Simulation summary

NaSr3BiO6 (R-3c, rhombohedral), uniaxial strain ∥ [1-100]: +2.4% by MACE-MPA-0 (machine-learned potential) -> energy relative to the unstrained cell 2.413 meV/atom, uniaxial stress, positive in tension 1.989 GPa
ordered GaP0.5As0.5 (P3m1, trigonal), -3% (10-10) biaxial strain by GFN1-xTB (tight binding) -> energy relative to the unstrained cell 17.47 meV/atom, mean in-plane stress, positive in tension -4.148 GPa
HfPt2SSe5, two-dimensional (2D) nanosheet, -1% uniaxial strain along the shortest lattice vector by MACE-MPA-0 (machine-learned potential) -> energy relative to the unstrained cell 0.783 meV/atom, uniaxial stress, positive in tension -0.660 N/m
TiS3 (P2_1/m, monoclinic), +0.75% (001) biaxial strain by PET-MAD-S 1.6+D3(BJ) (machine-learned potential) -> energy relative to the unstrained cell 0.919 meV/atom, mean in-plane stress, positive in tension 1.053 GPa
zinc-blende CdTe (F-43m), +2% biaxial strain in the (111) plane, other dimensions held by DFT (r2SCAN) -> energy relative to the unstrained cell 7.171 meV/atom, mean in-plane stress, positive in tension 1.734 GPa
ordered Ge0.25Si0.75 (Fmm2, orthorhombic), +2% (100) biaxial strain by GFN1-xTB (tight binding) -> energy relative to the unstrained cell 7.751 meV/atom, mean in-plane stress, positive in tension 2.571 GPa
CuZn3Sn2 (Pmm2, orthorhombic), +1% (100) biaxial strain by SevenNet-0 (machine-learned potential) -> energy relative to the unstrained cell 0.498 meV/atom, mean in-plane stress, positive in tension 0.417 GPa
GeScInSe4 (I-4m2, tetragonal), +1% (001) biaxial strain by PET-MAD-S 1.6 (machine-learned potential) -> energy relative to the unstrained cell 2.102 meV/atom, mean in-plane stress, positive in tension 1.357 GPa
TiSnS2Se2, sheet, +4.5% biaxial strain in its plane by SevenNet-l3i5 (machine-learned potential) -> energy relative to the unstrained cell 30.64 meV/atom, mean in-plane stress, positive in tension 2.511 N/m
InGaY2N4 (P-42m, tetragonal), +1.5% biaxial (100) strain at constant perpendicular cell length by SevenNet-0+D3(BJ) (machine-learned potential) -> energy relative to the unstrained cell 5.278 meV/atom, mean in-plane stress, positive in tension 3.427 GPa
Ge5Si (Imm2, orthorhombic), uniaxial strain ∥ [100]: -3% by GFN1-xTB (tight binding) -> energy relative to the unstrained cell 7.116 meV/atom, uniaxial stress, positive in tension -3.206 GPa
MgCuO2 (P-6m2, hexagonal), +2% (0001) biaxial strain by DFT (LDA) (remark: doubtful) -> energy relative to the unstrained cell 6.175 meV/atom
SiC (R-3m, rhombohedral), +1.6% uniaxial deformation along [11-20], cell otherwise fixed by AM05 -> energy relative to the unstrained cell 3.985 meV/atom, uniaxial stress, positive in tension 7.087 GPa
GeSi2C2Sn (P3m1, trigonal), +3.6% (0001) biaxial strain by PET-MAD-S 1.6 (machine-learned potential) -> energy relative to the unstrained cell 27.25 meV/atom, mean in-plane stress, positive in tension 7.473 GPa
PdPb2 (I4/mcm, tetragonal), -1% (001) biaxial strain by PET-OMat-S (machine-learned potential) -> energy relative to the unstrained cell 1.567 meV/atom, mean in-plane stress, positive in tension -1.044 GPa
TaMnRuAl (F-43m, cubic), -1% (001) biaxial strain by PET-OMat-S (machine-learned potential) -> energy relative to the unstrained cell 2.777 meV/atom, mean in-plane stress, positive in tension -3.085 GPa
CuV2S4 (Fd-3m), -3% biaxial strain in the (110) plane, other dimensions held by MACE-MPA-0 (machine-learned potential) -> energy relative to the unstrained cell 20.94 meV/atom, mean in-plane stress, positive in tension -7.035 GPa
Ti4CN (I-4m2, tetragonal), -1% (001) biaxial strain by PET-MAD-S 1.6 (machine-learned potential) -> energy relative to the unstrained cell 3.394 meV/atom, mean in-plane stress, positive in tension -4.283 GPa
ordered Sc0.6Al0.4N (C2/m, monoclinic), -3% (100) biaxial strain by DFT (PBEsol) -> energy relative to the unstrained cell 30.33 meV/atom, mean in-plane stress, positive in tension -16.48 GPa
Ga3O4 (Fd-3m, cubic), uniaxial strain ∥ [001]: +1.6% by MACE-MPA-0 (machine-learned potential) -> energy relative to the unstrained cell 0.911 meV/atom, uniaxial stress, positive in tension 1.603 GPa
rock-salt TiN (Fm-3m, cubic), +1.5% biaxial (110) strain at constant perpendicular cell length by MEAM (force field) -> energy relative to the unstrained cell 9.916 meV/atom, mean in-plane stress, positive in tension 10.69 GPa
MgCd2ZnO4 (Pm), +3.6% biaxial strain in the (001) plane by MACE-MPA-0 (machine-learned potential) -> energy relative to the unstrained cell 12.62 meV/atom, mean in-plane stress, positive in tension 3.907 GPa
ZB GaAs, -2.4% (001) biaxial strain by PET-OMat-S (machine-learned potential) -> energy relative to the unstrained cell 9.360 meV/atom, mean in-plane stress, positive in tension -2.671 GPa
CuPt-ordered Ga0.5Al0.5As (R3m, rhombohedral), uniaxial strain ∥ [0001]: -0.75% by GFN1-xTB (tight binding) -> energy relative to the unstrained cell 0.373 meV/atom, uniaxial stress, positive in tension -0.704 GPa
ZrGe3O8 (C222, orthorhombic), +1% biaxial (001) strain at constant perpendicular cell length by DFT (PBE) -> energy relative to the unstrained cell 2.180 meV/atom, mean in-plane stress, positive in tension 3.379 GPa
AgCu (P4/mmm, tetragonal), uniaxial strain ∥ [001]: +1.5% by MS2 (remark: doubtful: the k-mesh, or the interpolation on it, may be too coarse) -> energy relative to the unstrained cell 0.689 meV/atom, uniaxial stress, positive in tension 1.416 GPa
Hf2GeSiTe2 (P-4m2, tetragonal), +3% (001) biaxial strain by PET-MAD-S 1.6 (machine-learned potential) (remark: doubtful: it relaxed to a cell whose proportions differ from the given one's by over 8%) -> energy relative to the unstrained cell 20.66 meV/atom, mean in-plane stress, positive in tension 4.362 GPa
In2Ga2AlSb5 (R3m, rhombohedral), -0.75% (0001) biaxial strain by DFT (r2SCAN) -> energy relative to the unstrained cell 1.171 meV/atom, mean in-plane stress, positive in tension -0.811 GPa
Co2NiSi6 (P-3m1), -1% biaxial strain in the (0001) plane by GFN1-xTB (tight binding) -> energy relative to the unstrained cell 1.899 meV/atom, mean in-plane stress, positive in tension -2.373 GPa
ZnIn2Te4 (I-4, tetragonal), -0.8% (001) biaxial strain by DFT (PBE) -> energy relative to the unstrained cell 0.578 meV/atom, mean in-plane stress, positive in tension -0.321 GPa
Na2ZnGe (Cmcm, orthorhombic), shear strain of +1.2% between the [010] and [100] directions by DFT (PBE) -> energy relative to the unstrained cell 0.157 meV/atom, shear stress 0.121 GPa
alpha-Ge3N4, -2.4% (0001) biaxial strain by DFT (LDA) -> energy relative to the unstrained cell 16.64 meV/atom, mean in-plane stress, positive in tension -9.403 GPa